MgLiNiIn [I-4m2, No. 119]; revTPSS (remark: doubtful: it includes the strain energy of another functional's geometry); alloy formation enthalpy from the Fm-3m parent compounds MgNi2In and MgLi2In: -24.10 meV atom⁻¹